Simulation summary

* orthorhombic VSO₅ (Pnma): GGA-PBE net magnetic moment μ 0.14 Bohr magnetons per atom